| Formula | System | Method | Remark | Electron affinity [eV] |
|---|---|---|---|---|
| Ga2TeSe | freestanding sheet, two layers, turned 180°, Se over Ga | DFT-r2SCAN | doubtful | 3.66 |
| LaFI2 | freestanding sheet, two layers, parallel, I over I | r²SCAN+D3(BJ) | - | 3.72 |